CuAu3Mg (C2/c), Sn dopant on a Mg site (Sn_Mg), on 1 of 6 sublattice sites / hybrid DFT (HSE06) / substitution energy: 1.14 eV
Cu2CaGeS4 (I-42m), Se dopant on a S site (Se_S), on 1 of 16 sublattice sites / PET-OMat-S (machine-learned potential) / substitution energy: 0.27 eV